DFT results

ZnMgO$_{2}$ [P3m1], Mg$_\text{i}$ (q = 0) defect, 36-atom cell, from the pure elements; PBE+D3 (remark: doubtful: it includes the strain energy of another functional's geometry); formation enthalpy: 1.43 eV
SnHf$_{4}$GeSi$_{2}$O$_{16}$ [P-4m2], Si$_\text{Hf}$ (q = 0) defect (site 3 of 3), 24-atom cell, from the pure elements; PBEsol (remark: doubtful); formation enthalpy: 5.86 eV
In8PAs7 [R3], neutral As-on-In antisite (site 1 of 4), 32-atom cell, from the pure elements; SevenNet-l3i5 (machine-learned potential); formation enthalpy: 0.61 eV
NiVSi [F-43m], Ni$_\text{Si}$ (q = 0) defect, 24-atom cell, from the pure elements; PET-OMat-S (machine-learned potential); formation enthalpy: 0.97 eV
B3 MgTe, Cu$_\text{i}$ (q = 0) defect, 32-atom cell, Mg-rich; LDA; formation enthalpy: 2.34 eV
Hf3ZrNb4N8 [P-6m2], neutral Zr-on-Hf antisite, 32-atom cell, from the pure elements; PBEsol; formation enthalpy: -0.12 eV
Ti$_{2}$BaAs$_{2}$O [P4/mmm], As$_\text{i}$ (q = 0) defect, 24-atom cell, from the pure elements; PBEsol (remark: doubtful: it includes the strain energy of another functional's geometry); formation enthalpy: 1.18 eV
Mo$_{3}$WSe$_{4}$Te$_{4}$ [Pm], V$_\text{Te}$ (q = 0) defect (site 3 of 4), 24-atom cell, from the pure elements; optB88-vdW (remark: doubtful: it includes the strain energy of another functional's geometry); formation enthalpy: 2.00 eV
Ge$_{2}$Sc$_{2}$Te$_{5}$ [P-3m1], Ge$_\text{Te}$ (q = 0) defect (next to 3 Sc), 36-atom cell, from the pure elements; rev-vdW-DF2; formation enthalpy: 3.09 eV
Ga$_{3}$InTe$_{4}$ [P3m1], V$_\text{Ga}$ (q = 0) defect (site 2 of 3), 32-atom cell, from the pure elements; PBE+D3(BJ); formation enthalpy: 1.79 eV
TaMoN2 [P-6m2], neutral Mo-on-Ta antisite, 36-atom cell, from the pure elements; PBEsol; formation enthalpy: 1.23 eV
Sn$_{3}$Ge$_{3}$N$_{8}$ [R-3m], Sn$_\text{Ge}$ (q = 0) defect, 28-atom cell, from the pure elements; LDA (remark: doubtful: it includes the strain energy of another functional's geometry); formation enthalpy: 0.54 eV